First-principles data

1. Co<sub>2</sub>Fe<sub>5</sub>NiPd<sub>2</sub> (#123), Mn replacing Fe (next to 4 Co, 4 Fe and 4 Pd), 20% Mn: PBEsol+DMFT maximum long-time d-shell magnetic moment in the paramagnetic phase 3.649 μB, max. d-shell μ<sub>inst</sub> 3.787 μB